Computed values

GaN (P63mc) with O on 1.39% of the N sites (6.1×10²⁰ cm⁻³), periodic array of neutral dopants, at the undoped r2SCAN lattice, no spin-orbit coupling by r2SCAN meta-GGA (remark: not checked against measurements) -> Fermi level above the conduction band edge (undoped host with as many electrons in rigid bands) 0.968 eV, density of states at the Fermi level (undoped host with as many electrons in rigid bands) 1.3e+21 per eV per cm³
SnO<sub>2</sub> (P42/mnm) at a substitutional Nb doping level of 5.7×10²⁰/cm³ (2.08% of Sn positions), neutral dopants on a regular lattice, r2SCAN cell of the dopant-free crystal, SOC off by r2SCAN meta-GGA (remark: not checked against measurements; dopant states pin the Fermi level, so the carrier count is an estimate) -> Fermi level above the conduction band edge (undoped host with as many electrons in rigid bands) 0.838 eV, density of states at the Fermi level (undoped host with as many electrons in rigid bands) 1.1e+21 per eV per cm³
heavily germanium-doped β-Ga<sub>2</sub>O<sub>3</sub> (C2/m) with dopants occupying 4.17% of the gallium sites (1.6×10²¹ atoms/cm³), ordered array of neutral impurities, 4 nearest-neighbor O, pure host's r2SCAN lattice, local symmetry C<sub>s</sub>, spin-orbit coupling neglected by LAK on r2SCAN geometries (remark: not checked against measurements; another form is close in energy, and other methods may prefer it) -> Fermi level above the conduction band edge (undoped host with as many electrons in jellium) 1.343 eV
P63mc 4H-SiC with 2.78% Bi occupancy of the C sublattice (1.3×10²¹ cm⁻³), r2SCAN cell dimensions of the dopant-free crystal, periodic neutral dopants, h site 4-fold coordinated by Si, local point group 3m, spin-orbit effects excluded by HSE06 on r2SCAN geometries (remark: not checked against measurements; another form is close in energy, and other methods may prefer it; the band is ill-defined, so it's taken as rigid; dopant states pin the Fermi level, so the carrier count is an estimate) -> Fermi level above the conduction band edge 0.356 eV
Fd-3m Si_(1−x)Te_x with x = 0.781% (3.9×10²⁰ substitutional Te atoms per cm³), neutral dopants on a regular lattice, r2SCAN cell of the dopant-free crystal, SOC off by r2SCAN meta-GGA (remark: not checked against measurements) -> Fermi level above the conduction band edge (undoped host with as many electrons in rigid bands) 0.237 eV, density of states at the Fermi level (undoped host with as many electrons in rigid bands) 6e+21 per eV per cm³
SiGe (space group F-43m) doped with 2.2×10²⁰ cm⁻³ P occupying 0.926% of the Ge sublattice, ordered alloy, periodically repeated neutral dopants, lattice constants fixed at the undoped r2SCAN values, no SOC by TASK on r2SCAN geometries (remark: not checked against measurements) -> Fermi level above the conduction band edge (undoped host with as many electrons in rigid bands) 0.104 eV, density of states at the Fermi level (undoped host with as many electrons in rigid bands) 3.1e+21 per eV per cm³
SiGe (F-43m) with Sb on 1.56% of the Ge sites (3.7×10²⁰ cm⁻³), ordered alloy, periodic array of neutral dopants, at the undoped r2SCAN lattice, no spin-orbit coupling by HSE06 on r2SCAN geometries (remark: not checked against measurements) -> Fermi level above the conduction band edge 0.152 eV
β-Ga2O3 (C2/m) with Nb on 4.17% of the Ga sites (1.6×10²¹ cm⁻³), periodic array of neutral dopants, site beside 6 O, at the undoped r2SCAN lattice, site symmetry m, no spin-orbit coupling by TASK on r2SCAN geometries (remark: not checked against measurements; dopant states pin the Fermi level, so the carrier count is an estimate) -> Fermi level above the conduction band edge 0.344 eV
Ia-3 phase of In<sub>2</sub>O<sub>3</sub> in which hydrogen substitutes for 4.17% of the oxygen atoms (1.9×10²¹ dopants per cm³), neutral dopants on a regular lattice, r2SCAN cell of the dopant-free crystal, SOC off by r2SCAN meta-GGA (remark: not checked against measurements; the Fermi level is uncertain) -> Fermi level above the conduction band edge 1.196 eV
fluorine-doped R3m InGaZnO<sub>4</sub> with a dopant concentration of 1.4×10²¹ cm⁻³ (2.78% of the oxygen sites), crystal with Ga and Zn in separate layers, periodic array of neutral dopants, site beside 1 Ga and 3 Zn, at the undoped r2SCAN lattice, site symmetry m, no spin-orbit coupling by r2SCAN meta-GGA (remark: not checked against measurements; another form is close in energy, and other methods may prefer it) -> Fermi level above the conduction band edge (undoped host with as many electrons in rigid bands) 1.338 eV, density of states at the Fermi level (undoped host with as many electrons in rigid bands) 2.1e+21 per eV per cm³
Fd-3m Ge_(1−x)Sb_x with x = 0.463% (2.0×10²⁰ substitutional Sb atoms per cm³), periodic dopants in the neutral charge state, undoped r2SCAN lattice vectors, spin-orbit effects omitted, bottom of the conduction band taken at L by r2SCAN meta-GGA (remark: not checked against measurements; the sampled k-points may miss some valleys) -> Fermi level above the conduction band edge (undoped host with as many electrons in jellium) 0.211 eV
SnO2 (P42/mnm) with Nb on 6.25% of the Sn sites (1.7×10²¹ cm⁻³), periodic array of neutral dopants, at the undoped r2SCAN lattice, no spin-orbit coupling by TASK on r2SCAN geometries (remark: not checked against measurements; dopant states pin the Fermi level, so the carrier count is an estimate) -> Fermi level above the conduction band edge (undoped host with as many electrons in rigid bands) 0.296 eV, density of states at the Fermi level (undoped host with as many electrons in rigid bands) 5.6e+20 per eV per cm³
heavily Sn-doped GaN (P6₃mc) at a doping level of 9.2×10²⁰ cm⁻³ (2.08% of Ga replaced), neutral dopants on a regular lattice, r2SCAN cell of the dopant-free crystal, SOC off by r2SCAN meta-GGA (remark: not checked against measurements) -> Fermi level above the conduction band edge (undoped host with as many electrons in jellium) 1.177 eV
β-Ga2O3 (C2/m) with Ta on 2.5% of the Ga sites (9.5×10²⁰ cm⁻³), periodic array of neutral dopants, site beside 6 O, at the undoped r2SCAN lattice, no spin-orbit coupling by r2SCAN meta-GGA (remark: not checked against measurements) -> Fermi level above the conduction band edge (undoped host with as many electrons in rigid bands) 1.043 eV, density of states at the Fermi level (undoped host with as many electrons in rigid bands) 1.7e+21 per eV per cm³
GaAs (F-43m) with 6.25% of the As atoms replaced by S (1.4×10²¹ cm⁻³), neutral dopants on a regular lattice, r2SCAN cell of the dopant-free crystal, SOC off by LAK on r2SCAN geometries (remark: not checked against measurements; the Fermi level is uncertain; the sampled k-points may miss some valleys) -> Fermi level above the conduction band edge 0.801 eV
In2O3 (Ia-3) with F on 2.08% of the O sites (9.5×10²⁰ cm⁻³), periodic array of neutral dopants, at the undoped r2SCAN lattice, no spin-orbit coupling by TASK on r2SCAN geometries (remark: not checked against measurements) -> Fermi level above the conduction band edge (undoped host with as many electrons in jellium) 1.119 eV
fluorine-doped R3m InGaZnO<sub>4</sub> with a dopant concentration of 3.1×10²¹ cm⁻³ (6.25% of the oxygen sites), crystal with Ga and Zn in separate layers, periodic array of neutral dopants, site beside 1 Ga and 3 Zn, at the undoped r2SCAN lattice, site symmetry 3m, no spin-orbit coupling by LAK on r2SCAN geometries (remark: not checked against measurements; another form is close in energy, and other methods may prefer it) -> Fermi level above the conduction band edge (undoped host with as many electrons in rigid bands) 1.952 eV, density of states at the Fermi level (undoped host with as many electrons in rigid bands) 3.4e+21 per eV per cm³
heavily S-doped GaN (P6₃mc) at a doping level of 9.2×10²⁰ cm⁻³ (2.08% of N replaced), neutral dopants on a regular lattice, r2SCAN cell of the dopant-free crystal, SOC off by HSE06 on r2SCAN geometries (remark: not checked against measurements) -> Fermi level above the conduction band edge 1.169 eV
GaN (P63mc) with Ge on 1.39% of the Ga sites (6.1×10²⁰ cm⁻³), periodic array of neutral dopants, at the undoped r2SCAN lattice, no spin-orbit coupling by LAK on r2SCAN geometries (remark: not checked against measurements) -> Fermi level above the conduction band edge (undoped host with as many electrons in rigid bands) 0.929 eV, density of states at the Fermi level (undoped host with as many electrons in rigid bands) 1.3e+21 per eV per cm³
2H-WS2 (P63/mmc) with Cl on 1.56% of the S sites (5.7×10²⁰ cm⁻³), bulk layered crystal, periodic array of neutral dopants, at the undoped r2SCAN+rVV10 lattice, no spin-orbit coupling by r2SCAN on r2SCAN+rVV10 geometries (remark: not checked against measurements; the sampled k-points may miss some valleys) -> Fermi level above the conduction band edge (undoped host with as many electrons in jellium) 0.135 eV
ZnO (space group P63mc) doped with 2.6×10²¹ cm⁻³ Nb (6.25% of the Zn sublattice), neutral dopants on a regular lattice, r2SCAN cell of the dopant-free crystal, SOC off by HSE06 on r2SCAN geometries (remark: not checked against measurements) -> Fermi level above the conduction band edge (undoped host with as many electrons in jellium) 1.854 eV
InAs (space group F-43m) doped with 2.8×10²⁰ cm⁻³ Ge occupying 1.56% of the In sublattice, periodic impurity array (q = 0), undoped r2SCAN+rVV10 latt. params., w/o SOC by r2SCAN meta-GGA (remark: not checked against measurements; the sampled k-points may miss some valleys) -> Fermi level above the conduction band edge (undoped host with as many electrons in jellium) 1.201 eV
SiGe (F-43m) with P on 1.56% of the Si sites (3.7×10²⁰ cm⁻³), ordered alloy, periodic array of neutral dopants, at the undoped r2SCAN lattice, no spin-orbit coupling by r2SCAN meta-GGA (remark: not checked against measurements) -> Fermi level above the conduction band edge 0.136 eV
4H polytype of SiC (P6₃mc) in which arsenic occupies 1.56% of the carbon sites (7.6×10²⁰ dopants per cm³), r2SCAN cell dimensions of the dopant-free crystal, periodic neutral dopants, h site 4-fold coordinated by Si, local point group 3m, spin-orbit effects excluded by HSE06 on r2SCAN geometries (remark: not checked against measurements; another form is close in energy, and other methods may prefer it) -> Fermi level above the conduction band edge (undoped host with as many electrons in rigid bands) 0.288 eV, density of states at the Fermi level (undoped host with as many electrons in rigid bands) 5.6e+21 per eV per cm³